{"compound": "YIr5", "space_group": "P6/mmm", "method": "DFT (r2SCAN)", "density of states within about 0.4 eV of the Fermi level [states/eV per atom]": 1.177}
{"compound": "α-MoB₂", "space_group": "P6/mmm, No. 191", "method": "r2SCAN+SOC", "density of states within about 0.4 eV of the Fermi level [states/eV per atom]": 0.477}
{"compound": "FePtNi2", "space_group": "P4/mmm", "system": "neutral Fe-on-Ni antisite, 32-atom cell", "method": "DFT (PBEsol)", "density of states within about 0.4 eV of the Fermi level [states/eV per atom]": 0.899, "spin polarisation near the Fermi level [%]": -49.89, "net spin moment of the cell [μB]": 39.92, "largest spin moment on one atom [μB]": 3.020}
{"compound": "Ta₂YN₄", "space_group": "Cmcm, No. 63", "method": "r2SCAN+SOC", "density of states within about 0.4 eV of the Fermi level [states/eV per atom]": 0.151}
{"compound": "La3Rh9B2Ge", "space_group": "P-3m1", "system": "C substituting for B, 25% C", "method": "hybrid DFT (HSE06)", "density of states within about 0.4 eV of the Fermi level [states/eV per atom]": 0.374}
{"compound": "Sn₆Sb₂TeSe₃", "space_group": "P-1, No. 2", "system": "P_Se (site 2 of 2), site fraction 1/9", "method": "hybrid DFT (HSE06)", "remark": "doubtful: the cells may differ in a second way, such as a distortion that only some of them made, so their differences needn't come from the stated change", "density of states within about 0.4 eV of the Fermi level [states/eV per atom]": 0.313}
{"compound": "Mo₂Ta₃", "space_group": "I4/mmm, No. 139", "system": "Hᵢ (q = 0), 25-site supercell", "method": "r2SCAN+SOC", "density of states within about 0.4 eV of the Fermi level [states/eV per atom]": 0.778}
{"compound": "Ga₄Zn₃PdSr₂", "space_group": "C222, No. 21", "method": "DFT (PBEsol)", "density of states within about 0.4 eV of the Fermi level [states/eV per atom]": 0.421}